{"compound": "Sr2TeI2", "space_group": "P-3m1", "method": "r2SCAN+D3(BJ)", "computed minimum vertical band gap [eV]": 3.642}
{"compound": "ordered Sc0.75Al0.25N", "space_group": "C2/m", "system": "+0.75% biaxial strain in the (001) plane", "method": "HSE", "computed minimum vertical band gap [eV]": 2.338}
{"compound": "Cd5Hg2S6Se", "space_group": "Imm2", "system": "-2% uniaxial strain along [100]", "method": "HSE", "computed minimum vertical band gap [eV]": 1.120, "total energy per atom referenced to zero strain [meV per atom]": 1.720, "uniaxial stress (tension positive) [GPa]": -1.048}
{"compound": "Al3PSb2", "space_group": "I-4m2", "system": "at 6 GPa", "method": "HSE12s", "computed minimum vertical band gap [eV]": 1.394}
{"compound": "ordered In0.25Al0.75Bi", "space_group": "Cm", "system": "on the lattice of InAl3Sb4", "method": "HSE", "computed minimum vertical band gap [eV]": 0.367}
{"compound": "K2CdTe2 (potassium cadmium telluride)", "space_group": "Ibam", "method": "HSE", "computed minimum vertical band gap [eV]": 2.665}
{"compound": "MgZnRb2F6 (magnesium zinc rubidium fluoride)", "space_group": "Fm-3m", "method": "GGA-PBEsol", "computed minimum vertical band gap [eV]": 5.594}
{"compound": "AlB2N2P", "space_group": "I-4m2", "method": "GGA-PBEsol", "computed minimum vertical band gap [eV]": 1.100}
{"compound": "Ga4P2AsSb", "space_group": "Pmm2", "method": "GGA-PBEsol", "computed minimum vertical band gap [eV]": 0.350}
{"compound": "Li3TaSe2Te2", "space_group": "Cmm2", "system": "+1.5% uniaxial strain along [010]", "method": "HSE", "computed minimum vertical band gap [eV]": 3.104}
{"compound": "NaH3N3C3O3Cl", "space_group": "R3m", "system": "-2.25% biaxial strain in the (0001) plane, other dimensions held", "method": "GW (G0W0 from HSE06)", "remark": "doubtful: the step to a band edge, which was taken from another method's bands, may not hold here", "computed minimum vertical band gap [eV]": 8.972}
{"compound": "Li3BN2", "space_group": "P42/mnm", "system": "at 15 GPa", "method": "DD-RSH-CAM", "computed minimum vertical band gap [eV]": 6.329}